First-principles data

atomic F overlayer on the mixed Si–Ti-terminated (0001) facet of Ti5Si3, 4.2 × 10¹⁴ F atoms/cm² / rev-vdW-DF2 (remark: this method missed its lab check on pure metals) / mean adsorption energy per F atom (F taken from gaseous HF minus ½ H2, negative if exothermic) -2.12 eV
atomic F overlayer on W(110), 10.5 × 10¹⁴ F atoms/cm² / rev-vdW-DF2 (remark: this method missed its lab check on pure metals) / mean adsorption energy per F atom (F taken from gaseous HF minus ½ H2, negative if exothermic) -1.26 eV